First-principles data

We ran G0W0@r²SCAN, with spin-orbit coupling where it matters, averaged at 300 K, over all directions on ZrSe<sub>3</sub> (P2<sub>1</sub>/m, no. 11) and found that its direction-averaged hole mass from G0W0 is 0.64 m_e.
We ran G0W0@r²SCAN, with spin-orbit coupling where it matters, averaged at 300 K on Ca<sub>2</sub>InGa<sub>2</sub>GeSi<sub>2</sub>O<sub>12</sub>F (P2<sub>1</sub>/m, no. 11) (start: r²SCAN, carriers: holes) and found that its direction-averaged hole mass from G0W0 is 3.49 m_e.
When ScSbO<sub>3</sub> (R-3, no. 148) (start: r²SCAN, carriers: holes) is calculated with G0W0@r²SCAN, with spin-orbit coupling where it matters, averaged at 300 K, over all directions, the direction-averaged hole mass from G0W0 is 1.53 m_e.
When Ra<sub>3</sub>Ti<sub>2</sub>SnO<sub>9</sub> (P-3m1, no. 164) (start: r²SCAN, carriers: holes) is calculated with G0W0@r²SCAN, with spin-orbit coupling where it matters, averaged at 300 K, over all directions, the direction-averaged hole mass from G0W0 is 1.26 m_e.
We ran G0W0@r²SCAN, with spin-orbit coupling where it matters, averaged at 300 K, over all directions on Ca2In4As3P (P3m1) (start: r²SCAN, carriers: holes) and found that its direction-averaged hole mass from G0W0 is 0.19 m_e.
We ran G0W0@r²SCAN, with spin-orbit coupling where it matters, averaged at 300 K, over all directions on Ra<sub>2</sub>HfTiO<sub>6</sub> (Fm-3m, no. 225) and found that its direction-averaged hole mass from G0W0 is 1.55 m_e.
We ran G0W0@r²SCAN, with spin-orbit coupling where it matters, averaged at 300 K, over all directions on MgZnSc<sub>3</sub>SbS<sub>8</sub> (P2<sub>1</sub>/m, no. 11) and found that its direction-averaged hole mass from G0W0 is 1.76 m_e.
When PbNb<sub>2</sub>O<sub>6</sub> (P-31m, no. 162) is calculated with G0W0@r²SCAN, with spin-orbit coupling where it matters, averaged at 300 K, over all directions, the direction-averaged hole mass from G0W0 is 0.62 m_e.